Compound, Space group, Case, Theory, Zinc-67 nuclear quadrupole coupling constant (NQCC) [MHz], Voronoi spin population of the atom [electrons]
wurtzite ZnO, P63mc, "Mg on Zn's site next to a vacancy of Zn, charge +1, spin 3/2, about Cs symmetry, nucleus: Zn with 4 O at 1.94 to 2.01 Å, 3.97 Å from the atom with the most spin, mean of 2 alike", r2SCAN on HSE06 geometries, 13.7, 0.011
monoclinic InGaZnO4, P2/m, "Os incorporated on the Ga sublattice, Ga and Zn ordered in rows, charge +3, spin 1, about Cs symmetry, nucleus: Zn with 4 O at 1.91 to 2.10 Å, 3.32 Å from the atom with the most spin, mean of 2 alike", DD-PBE0 on HSE06 geometries, 19.8, 0.005